Simulation summary

MgSc2Ag in Fm-3m by r²SCAN+SOC -> average DOS within approximately ±0.2 eV of the Fermi level 0.837 states/eV per atom, mean Fermi speed 3.589 10⁵ m/s
VW in Pm3̄m, cubic by BEEF-vdW -> average DOS within approximately ±0.2 eV of the Fermi level 0.863 states/eV per atom, mean Fermi speed 5.524 10⁵ m/s, directionally averaged bare plasma frequency 7.572 eV, (ρλ)_avg over directions 5.802 10⁻¹⁶ Ω m²
Ti₂MoPd in Fm3̄m, cubic by r²SCAN -> average DOS within approximately ±0.2 eV of the Fermi level 0.408 states/eV per atom, mean Fermi speed 3.821 10⁵ m/s, shear modulus (VRH average) 79.58 GPa, VRH-averaged elastic modulus E 208.7 GPa, elastic stiffness c11 323.0 GPa, elastic stiffness c12 115.3 GPa
Ca₃Cd₂Al in P4/mmm, tetragonal, same cell size and shape as Ca₃Mg₂Al by BEEF-vdW -> average DOS within approximately ±0.2 eV of the Fermi level 0.626 states/eV per atom
CaTiPt₂Sn in I4̄m2, tetragonal by vdW-DF3-opt2 -> average DOS within approximately ±0.2 eV of the Fermi level 0.750 states/eV per atom
Ta₂W₂Ru in C2/m, monoclinic by LDA -> average DOS within approximately ±0.2 eV of the Fermi level 0.715 states/eV per atom
GeSi₃ in R3̄, rhombohedral, (0001)-plane biaxial strain: -0.5% by MS-B86bl -> average DOS within approximately ±0.2 eV of the Fermi level 0.071 states/eV per atom, strain energy 0.592 meV atom⁻¹, mean biaxial stress (tension positive) -0.976 GPa
Zr₄C₃N in Pm3̄m, cubic by HSE06 -> average DOS within approximately ±0.2 eV of the Fermi level 0.150 states/eV per atom
TiVCo₂As₂ in P4̄m2, tetragonal by r²SCAN+rVV10 -> average DOS within approximately ±0.2 eV of the Fermi level 0.420 states/eV per atom, spin polarization ratio near the Fermi energy 92.40 %, highest spin moment of any atom 1.298 Bohr magnetons
BaCuSiGe₂ in I4mm, tetragonal by PBEsol -> average DOS within approximately ±0.2 eV of the Fermi level 0.194 states/eV per atom, directionally averaged bare plasma frequency 5.003 eV, ab-plane unscreened plasma frequency 5.899 eV, (ρλ)_avg over directions 20.44 10⁻¹⁶ Ω m², resistivity–mean free path product in the basal plane 15.19 10⁻¹⁶ Ω m²
V₃AgCu in I4mm, tetragonal by HSE06 -> average DOS within approximately ±0.2 eV of the Fermi level 0.608 states/eV per atom
Mo3Rh2Co in P-6m2, at 8 GPa by HSE06 -> average DOS within approximately ±0.2 eV of the Fermi level 0.720 states/eV per atom, spin polarization ratio near the Fermi energy -4.88 %
MnRh2Sb in Fm-3m, on the lattice of MnCo2Sb by HSE06 -> average DOS within approximately ±0.2 eV of the Fermi level 0.318 states/eV per atom, spin polarization ratio near the Fermi energy -12.63 %, highest spin moment of any atom 4.172 Bohr magnetons
Rh₂Sb in Fm3̄m, cubic by PBEsol -> average DOS within approximately ±0.2 eV of the Fermi level 0.406 states/eV per atom, mean Fermi speed 7.243 10⁵ m/s, shear modulus (VRH average) 57.10 GPa, VRH-averaged elastic modulus E 155.1 GPa, elastic stiffness c11 268.2 GPa, elastic stiffness c12 139.2 GPa
V₃Al in P4/mmm, tetragonal, (100)-plane biaxial strain: -0.8% by r²SCAN-L -> average DOS within approximately ±0.2 eV of the Fermi level 0.787 states/eV per atom, mean Fermi speed 2.593 10⁵ m/s, strain energy 1.613 meV atom⁻¹, mean biaxial stress (tension positive) -2.082 GPa
HRhTe2 in Pmn21 by r²SCAN -> average DOS within approximately ±0.2 eV of the Fermi level 0.244 states/eV per atom
FeCuN in P4/nmm, tetragonal by PBEsol -> average DOS within approximately ±0.2 eV of the Fermi level 0.778 states/eV per atom, spin polarization ratio near the Fermi energy -47.72 %, shear modulus (VRH average) 61.22 GPa, VRH-averaged elastic modulus E 167.2 GPa, elastic stiffness c11 351.0 GPa, elastic stiffness c12 207.2 GPa
VSnS₃Te in P3m1, trigonal by rVV10 (remark: doubtful: it relaxed to a cell whose proportions differ from the given one's by over 8%) -> average DOS within approximately ±0.2 eV of the Fermi level 0.742 states/eV per atom, spin polarization ratio near the Fermi energy 51.15 %, highest spin moment of any atom 1.233 Bohr magnetons
NiTe₅ in Cmmm, orthorhombic, under 1.5 GPa pressure by rVV10 -> average DOS within approximately ±0.2 eV of the Fermi level 0.502 states/eV per atom
Y₃NbRu₄ in P4/mmm, tetragonal by LAK (remark: doubtful) -> average DOS within approximately ±0.2 eV of the Fermi level 0.398 states/eV per atom
Ba₂Ag₂SnAs in P6̄m2, hexagonal by TPSS -> average DOS within approximately ±0.2 eV of the Fermi level 0.545 states/eV per atom
AlTiSiN in P6₃mc, hexagonal by LDA -> average DOS within approximately ±0.2 eV of the Fermi level 0.601 states/eV per atom
MoPt2-type WPt₂ by r²SCAN+D3(BJ)-ATM -> average DOS within approximately ±0.2 eV of the Fermi level 0.532 states/eV per atom, mean Fermi speed 5.869 10⁵ m/s
RhB in I4₁md, tetragonal by r²SCAN -> average DOS within approximately ±0.2 eV of the Fermi level 0.325 states/eV per atom, mean Fermi speed 3.353 10⁵ m/s, directionally averaged bare plasma frequency 3.610 eV, ab-plane unscreened plasma frequency 3.324 eV, Drude plasma frequency for light polarized along c 4.122 eV, (ρλ)_avg over directions 18.63 10⁻¹⁶ Ω m²
TiWSe₂Te₂ in P6̄m2, hexagonal by HSE06 -> average DOS within approximately ±0.2 eV of the Fermi level 0.148 states/eV per atom
PtB in P3̄m1, trigonal by LDA -> average DOS within approximately ±0.2 eV of the Fermi level 0.095 states/eV per atom
Sc₂Ni₂Ge in Immm, orthorhombic, +3% (010) biaxial strain, out-of-plane dimension fixed by LDA -> average DOS within approximately ±0.2 eV of the Fermi level 0.714 states/eV per atom, strain energy 24.29 meV atom⁻¹, mean biaxial stress (tension positive) 8.248 GPa
AlTaGe in P4/nmm by PBEsol -> average DOS within approximately ±0.2 eV of the Fermi level 0.417 states/eV per atom, elastic stiffness c11 140.9 GPa, elastic stiffness c12 154.0 GPa, elastic stiffness c13 78.78 GPa, elastic stiffness c33 303.0 GPa, elastic stiffness c44 48.07 GPa
CeAu2Al in Fm-3m by WC (remark: doubtful: the average over energy may be far from the value at the Fermi level itself, and can even change the other way) -> average DOS within approximately ±0.2 eV of the Fermi level 1.284 states/eV per atom
CoAuIn3 in P3m1, at 6 GPa by MS2 -> average DOS within approximately ±0.2 eV of the Fermi level 0.309 states/eV per atom
NbMo₂Pt in Ama2, orthorhombic by HSE06 -> average DOS within approximately ±0.2 eV of the Fermi level 0.740 states/eV per atom
SnSTe in P6₃mc, hexagonal, uniaxial strain ε = +1% along [11̄00] by rVV10 -> average DOS within approximately ±0.2 eV of the Fermi level 0.399 states/eV per atom, strain energy 0.075 meV atom⁻¹, σ (uniaxial, tension positive) 0.186 GPa